Computed values

MACE-MPA-0 (machine-learned potential) run on InGaBSb3 [Cm] finished: frequency of the lowest Γ-point optical mode (negative values denote imaginary frequencies) = 30.99 cm⁻¹
PBEsol run on ordered Sr0.5Ba0.5Hf0.5Ti0.5O3 [P4/mmm] finished: frequency of the lowest Γ-point optical mode (negative values denote imaginary frequencies) = -229.4 cm⁻¹
PBE+SOC run on ordered CdS0.5Se0.5 [P3m1] finished: frequency of the lowest Γ-point optical mode (negative values denote imaginary frequencies) = 38.59 cm⁻¹
PBEsol run on SnSi5 [P3m1] finished: frequency of the lowest Γ-point optical mode (negative values denote imaginary frequencies) = 65.57 cm⁻¹
PET-MAD-S 1.6 (machine-learned potential) run on NbTiRu2O8 [P2/m] finished: frequency of the lowest Γ-point optical mode (negative values denote imaginary frequencies) = -119.8 cm⁻¹
MACE-MPA-0 (machine-learned potential) run on Sc6InN7 [C2/m] finished: frequency of the lowest Γ-point optical mode (negative values denote imaginary frequencies) = 143.1 cm⁻¹
PBEsol+D3(BJ) run on ordered CdCl1.5Br0.5 [P-6m2] finished: frequency of the lowest Γ-point optical mode (negative values denote imaginary frequencies) = -41.93 cm⁻¹
PET-OMAD-S (machine-learned potential) run on half-Heusler MgCuBi [F-43m], +0.75% biaxial strain in the (110) plane finished: frequency of the lowest Γ-point optical mode (negative values denote imaginary frequencies) = 134.2 cm⁻¹